Calculated properties

TaSbMo$_{2}$O$_{11}$ in R3m, no. 160 by PBE+D3(BJ) => hole mass (harmonic mean over directions) 2.485 m_e
Zr$_{3}$SiO$_{8}$ in P$\bar{4}$3m, no. 215, +2.4% uniaxial strain along [110] by PBEsol (remark: doubtful) => hole mass (harmonic mean over directions) 2.692 m_e
Al$_{2}$GaScO$_{6}$ in R3, no. 146 by LDA => volume 9.3 Å³ per atom
cubic perovskite SnPbO$_{3}$ in Pm$\bar{3}$m, no. 221, at 9 GPa by r2SCAN => lowest optical phonon at the zone centre (negative if imaginary) -107.4 cm⁻¹
ordered TaWSe$_{3.5}$Te$_{0.5}$ in P1, no. 1, +0.8% uniaxial strain along [001] by r²SCAN+D3(BJ) => volume 22.0 Å³ per atom
ordered GeS$_{0.2}$Te$_{0.8}$ in Cm, no. 8, +2.4% biaxial strain in the (001) plane, other dimensions held by r2SCAN => hole mass (harmonic mean over directions) 0.294 m_e, energy relative to the unstrained cell 6.301 meV/atom, mean in-plane stress, positive in tension 1.623 GPa
MoWO4 in P-6m2 by rev-vdW-DF2 => volume 11.5 Å³ per atom
alpha-quartz SiO$_{2}$, +0.75% biaxial strain in the (11-20) plane by Tersoff (force field) => energy relative to the unstrained cell 0.557 meV/atom, mean in-plane stress, positive in tension 0.854 GPa